reaction Mo(HN(CH3)2)(N(CH3)2)3(NH)* → Mo(N(CH3)2)3(NH)* + HN(CH3)2* on Mo/N-terminated β-Mo2N(001) | r²SCAN+rVV10//rev-vdW-DF2 (remark: this method puts whole depositions too far uphill) | reaction energy with each species adsorbed separately: -0.95 eV
V_O with 2 added F near the a-HfO₂/a-InGa₃Zn₂O₈ interface, 0.7 Å into the amorphous InGa3Zn2O8 from interface 1 | HISS (remark: one site in one model; a nearby site is lower; a lower state of another sort isn't counted; a lower structure may be missing; not checked against measurements) | defect passivation energy, F₂ molecule reference, mid-gap Fermi level of amorphous InGa₃Zn₂O₈ (negative = energy released): -4.53 eV | energy of the passivation reaction with 2 HF that releases H₂ (negative = exothermic), E_F at midgap of amorphous InGa₃Zn₂O₈: 1.55 eV
gaseous SnCl3(NCO)⁻, doublet, anion of: trichloro(isocyanato)tin | ωB97X-D3(BJ) | widest angle at tin between Sn–Cl and Sn–N bonds: 99 °
F on O's site in amorphous In-Ga-Zn oxide (In:Ga:Zn = 3:1:2), at an O site originally bonded to In at 2.03 Å, In at 2.05 Å, In at 2.08 Å | DD-PBE0 (remark: a learned potential made the glass; not checked against measurements; one site in one model) | O vacancy filling energy relative to ½F₂ (q = 0 empty, q = +1 filled, E_F at the CBM, negative if exothermic): -3.94 eV | O vacancy filling energy relative to ½F₂ (q = +2 empty, q = +1 filled, E_F at the CBM, negative if exothermic): -5.64 eV